First-principles data

Crystal; Symmetry; System; Functional; Result
copper zinc tungsten oxide CuZnW2O8; P1; -; r2SCAN, with HSE06's ε∞; static dielectric constant 16.2
CdCu2SiTe2Se2; Fmm2; temperature: 600, carriers: electrons, doping: 19; DFT-r2SCAN; "mobility of electrons at 600 K by AMSET along the second-best axis 186 cm²/(V s); share of polar phonons in the pure crystal's scattering of electrons at 600 K 92 %; rate at which polar phonons scatter electrons in the pure crystal at 600 K 43.4 per ps; mobility with 10¹⁹ electrons per cm³ at 600 K by AMSET 134 cm²/(V s); conductivity with 10¹⁹ electrons per cm³ at 600 K by AMSET 214 S/cm; peak power factor with electrons at 600 K by AMSET along the best axis 16.3 μW/(cm K²)"
Tl2Sb3Te6; C2/m; -; r2SCAN+rVV10; "density 6.90 g/cm³; energy above competing phases 38 meV/atom; cohesive energy 2.72 eV/atom; states at Fermi level 0.54 per eV per atom"
ZrZnAl2; P4/mmm; -; DFT-r2SCAN; "product of λ and the phonons' mean square energy in r2SCAN, with any correction for spin-orbit coupling 141 meV²; logarithmic mean energy of the phonons that couple in r2SCAN, with any correction for spin-orbit coupling 24.8 meV"